Computed values

Within HSE06 on r2SCAN geometries, tin-doped diamond (Fd-3m, 1.56% of C sites substituted, 2.8×10²¹ cm⁻³) (periodic array of neutral dopants, at the undoped r2SCAN lattice, no spin-orbit coupling) (remark: not checked against measurements) is found to have a ΔE on doping of the lowest split VBM level of -1.092 eV, a spectral weight w of the lowest-lying state split from the VB edge of 30 %, a ΔE on doping of the 2nd-lowest split VBM level of 0.536 eV and a spectral weight of the second-lowest VBM-derived level of 65 %. Within LAK on r2SCAN geometries, 4H-SiC:Be (P63mc, 1.56% of Si sites, [Be] = 7.6×10²⁰ cm⁻³) (periodic array of neutral dopants, site beside 4 C (hexagonal), at the undoped r2SCAN lattice, site symmetry 3m, no spin-orbit coupling) (remark: not checked against measurements; another form is close in energy, and other methods may prefer it; its carriers are neither clearly free nor bound; the valence band edge is ill-defined) is found to have a doping-induced energy shift of the lowest VBM sublevel, minority spin of -0.161 eV, a lowest Ev sublevel spectral weight (minority spin) of 51 %, a doping-induced energy shift of the second-lowest VBM sublevel, minority spin of 0.361 eV and a VBM spectral weight in the second lowest of its split levels (minority spin) of 48 %. Within r2SCAN, Zn2SnO4 (P4122) with 6.25% of the Zn sites occupied by W (1.5×10²¹ cm⁻³) (periodic array of neutral dopants, site beside 6 O, at the undoped r2SCAN lattice, site symmetry 2, no spin-orbit coupling) (remark: not checked against measurements) is found to have a doping-induced shift of the lowest level of the split valence band edge (majority spin) of -0.450 eV, a spectral weight of the lowest level of the split valence band edge (majority spin) of 10 %, a change in energy with doping of the next-to-lowest level split from the top of the valence band, for majority spin of -0.086 eV, a VBM spectral weight in the second lowest of its split levels (majority spin) of 44 %, a shift on doping of the third-lowest level into which the valence band edge splits, majority spin of 0.010 eV and a percentage spectral weight of the third-lowest split VBM level, majority-spin channel of 29 %. anatase TiO2:Ce (I41/amd) with Ce_Ti on 6.25% of Ti sites, 1.8×10²¹ cm⁻³ (periodic array of neutral dopants, at the undoped r2SCAN lattice, no spin-orbit coupling) was studied in LAK on r2SCAN geometries (remark: not checked against measurements), where its ΔE on doping of the lowest split VBM level equals -0.060 eV, its spectral weight w of the lowest-lying state split from the VB edge equals 19 %, its ΔE on doping of the 2nd-lowest split VBM level equals 0.039 eV and its spectral weight of the second-lowest VBM-derived level equals 61 %. the P63mc phase of ZnO incorporating 2.6×10²¹ Ti atoms per cm³ in place of 6.25% of its Zn atoms (periodic array of neutral dopants, at the undoped r2SCAN lattice, site symmetry m, no spin-orbit coupling) was studied in HSE06 on r2SCAN geometries (remark: not checked against measurements; another form is close in energy, and other methods may prefer it), where its doping-induced shift of the lowest level of the split valence band edge (majority spin) equals -0.620 eV, its spectral weight of the lowest level of the split valence band edge (majority spin) equals 8 %, its change in energy with doping of the next-to-lowest level split from the top of the valence band, for majority spin equals -0.045 eV and its VBM spectral weight in the second lowest of its split levels (majority spin) equals 74 %. 2H-WSe2 (P63/mmc) with V on 12.5% of the W sites (2.0×10²¹ cm⁻³) (bulk layered crystal, periodic array of neutral dopants, at the undoped r2SCAN+rVV10 lattice, no spin-orbit coupling) was studied in TASK on r2SCAN+rVV10 geometries (remark: not checked against measurements), where its doping-induced energy shift of the lowest VBM sublevel, minority spin equals -0.605 eV, its lowest Ev sublevel spectral weight (minority spin) equals 18 %, its doping-induced energy shift of the second-lowest VBM sublevel, minority spin equals 0.424 eV and its VBM spectral weight in the second lowest of its split levels (minority spin) equals 81 %. Within TASK on r2SCAN geometries, AlP (space group F-43m) doped with 7.6×10²⁰ cm⁻³ Si occupying 3.12% of the P sublattice (periodic array of neutral dopants, at the undoped r2SCAN lattice, site symmetry -43m, no spin-orbit coupling) (remark: not checked against measurements; another form is close in energy, and other methods may prefer it; its carriers are neither clearly free nor bound; the valence band edge is ill-defined) is found to have a doping-induced energy shift of the lowest VBM sublevel, minority spin of -0.244 eV, a lowest Ev sublevel spectral weight (minority spin) of 47 %, a doping-induced energy shift of the second-lowest VBM sublevel, minority spin of 0.415 eV and a VBM spectral weight in the second lowest of its split levels (minority spin) of 52 %. Within HSE06 on r2SCAN geometries, the P63mc phase of ZnO incorporating 1.2×10²¹ Mn atoms per cm³ in place of 2.78% of its Zn atoms (periodic array of neutral dopants, at the undoped r2SCAN lattice, no spin-orbit coupling) (remark: not checked against measurements; the valence band edge is ill-defined) is found to have a doping-induced shift of the lowest level of the split valence band edge (majority spin) of -0.099 eV, a spectral weight of the lowest level of the split valence band edge (majority spin) of 74 %, a change in energy with doping of the next-to-lowest level split from the top of the valence band, for majority spin of 0.674 eV and a VBM spectral weight in the second lowest of its split levels (majority spin) of 22 %. MgZnO2 (Pmc21) with Ce on 12.5% of the Zn sites (2.6×10²¹ cm⁻³) (ordered alloy, periodic array of neutral dopants, at the undoped r2SCAN lattice, no spin-orbit coupling) was studied in TASK on r2SCAN geometries (remark: not checked against measurements; its carriers are neither clearly free nor bound), where its doping-induced energy shift of the lowest VBM sublevel, minority spin equals -0.489 eV, its lowest Ev sublevel spectral weight (minority spin) equals 8 %, its doping-induced energy shift of the second-lowest VBM sublevel, minority spin equals -0.093 eV and its VBM spectral weight in the second lowest of its split levels (minority spin) equals 77 %. InN (P63mc) with Ge on 6.25% of the In sites (2.0×10²¹ cm⁻³) (periodic array of neutral dopants, at the undoped r2SCAN lattice, no spin-orbit coupling) was studied in HSE06 on r2SCAN geometries (remark: not checked against measurements), where its ΔE on doping of the lowest split VBM level equals -0.622 eV, its spectral weight w of the lowest-lying state split from the VB edge equals 7 %, its ΔE on doping of the 2nd-lowest split VBM level equals -0.053 eV and its spectral weight of the second-lowest VBM-derived level equals 85 %. Within r2SCAN, diamond-structure Ge (Fd-3m) in which Zn replaces 0.781% of the atoms (N_Zn = 3.4×10²⁰ cm⁻³) (periodic array of neutral dopants, at the undoped r2SCAN lattice, no spin-orbit coupling, conduction band edge taken at L) (remark: not checked against measurements) is found to have a ΔE on doping of the lowest split VBM level of -0.495 eV, a spectral weight w of the lowest-lying state split from the VB edge of 10 %, a ΔE on doping of the 2nd-lowest split VBM level of 0.127 eV and a spectral weight of the second-lowest VBM-derived level of 89 %. InGaZnO4 in the R3m structure with 2.78% I occupancy of the O positions (dopant density 1.4×10²¹ cm⁻³) (crystal with Ga and Zn in separate layers, periodic array of neutral dopants, site beside 1 Ga and 3 Zn, at the undoped r2SCAN lattice, no spin-orbit coupling) was studied in r2SCAN (remark: not checked against measurements; the valence band edge is ill-defined), where its ΔE on doping of the lowest split VBM level equals -0.316 eV, its spectral weight w of the lowest-lying state split from the VB edge equals 32 %, its ΔE on doping of the 2nd-lowest split VBM level equals 0.025 eV and its spectral weight of the second-lowest VBM-derived level equals 44 %. Within HSE06 on r2SCAN geometries, the P63mc phase of AlN incorporating 3.0×10²¹ Te atoms per cm³ in place of 6.25% of its N atoms (periodic array of neutral dopants, at the undoped r2SCAN lattice, no spin-orbit coupling) (remark: not checked against measurements; the structure may be peculiar to so small a cell) is found to have a doping-induced shift of the lowest level of the split valence band edge (majority spin) of -0.896 eV, a spectral weight of the lowest level of the split valence band edge (majority spin) of 37 %, a change in energy with doping of the next-to-lowest level split from the top of the valence band, for majority spin of 0.520 eV and a VBM spectral weight in the second lowest of its split levels (majority spin) of 54 %. tellurium-doped diamond (Fd-3m, 1.56% of C sites substituted, 2.8×10²¹ cm⁻³) (periodic array of neutral dopants, at the undoped r2SCAN lattice, site symmetry 3m, no spin-orbit coupling) was studied in LAK on r2SCAN geometries (remark: not checked against measurements; another form is close in energy, and other methods may prefer it), where its ΔE on doping of the lowest split VBM level equals 0.106 eV, its spectral weight w of the lowest-lying state split from the VB edge equals 59 %, its ΔE on doping of the 2nd-lowest split VBM level equals 0.148 eV and its spectral weight of the second-lowest VBM-derived level equals 30 %. Within LAK on r2SCAN geometries, Zn-substituted 3C-SiC (F-43m) at a doping level of 1.5×10²¹ atoms/cm³ (3.12% of C lattice positions) (periodic array of neutral dopants, at the undoped r2SCAN lattice, no spin-orbit coupling) (remark: not checked against measurements; the valence band edge is ill-defined) is found to have a doping-induced shift of the lowest level of the split valence band edge (majority spin) of -0.277 eV, a spectral weight of the lowest level of the split valence band edge (majority spin) of 78 %, a change in energy with doping of the next-to-lowest level split from the top of the valence band, for majority spin of 1.487 eV and a VBM spectral weight in the second lowest of its split levels (majority spin) of 19 %. Within TASK on r2SCAN+rVV10 geometries, Ti-doped 2H-WS2 (P63/mmc) with 4.17% of W sites substituted (7.7×10²⁰ cm⁻³) (bulk layered crystal, periodic array of neutral dopants, at the undoped r2SCAN+rVV10 lattice, no spin-orbit coupling) (remark: not checked against measurements; its carriers just fill a band of the ordered array, and might be free in a random alloy) is found to have a ΔE on doping of the lowest split VBM level of -0.726 eV, a spectral weight w of the lowest-lying state split from the VB edge of 11 %, a ΔE on doping of the 2nd-lowest split VBM level of 0.181 eV and a spectral weight of the second-lowest VBM-derived level of 88 %. 4H-SiC (space group P6₃mc) in which Mg replaces 2.78% of the Si atoms (1.3×10²¹ cm⁻³) (periodic array of neutral dopants, site beside 4 C (quasi-cubic), at the undoped r2SCAN lattice, site symmetry 3m, no spin-orbit coupling) was studied in TASK on r2SCAN geometries (remark: not checked against measurements; another form is close in energy, and other methods may prefer it; the valence band edge is ill-defined), where its doping-induced energy shift of the lowest VBM sublevel, minority spin equals -0.121 eV, its lowest Ev sublevel spectral weight (minority spin) equals 72 %, its doping-induced energy shift of the second-lowest VBM sublevel, minority spin equals 0.725 eV and its VBM spectral weight in the second lowest of its split levels (minority spin) equals 25 %. 4H-SiC (space group P6₃mc) in which Tl replaces 6.25% of the Si atoms (3.0×10²¹ cm⁻³) (periodic array of neutral dopants, site beside 4 C (hexagonal), at the undoped r2SCAN lattice, site symmetry 3m, no spin-orbit coupling) was studied in LAK on r2SCAN geometries (remark: not checked against measurements; another form is close in energy, and other methods may prefer it; its carriers are neither clearly free nor bound; the valence band edge is ill-defined), where its doping-induced shift of the lowest level of the split valence band edge (majority spin) equals -0.290 eV, its spectral weight of the lowest level of the split valence band edge (majority spin) equals 61 %, its change in energy with doping of the next-to-lowest level split from the top of the valence band, for majority spin equals 0.694 eV and its VBM spectral weight in the second lowest of its split levels (majority spin) equals 28 %.